gaseous NiCl2(py)⁺, doublet, cation of: dichloro(pyridine)nickel; ωB97X-D3(BJ) (remark: a ground state's spin is unsure); shortest distance from the central nickel atom to a ligand chlorine atom 2.157 Å; longest centre–ligand distance r_max(Ni–Cl) 2.207 Å; internuclear separation R(Ni–N) 1.940 Å; Cl–Ni–Cl valence angle 73 degrees; smallest ∠(Cl–Ni–N) 113 degrees; maximum bond angle θ(Cl-Ni-N) 174 degrees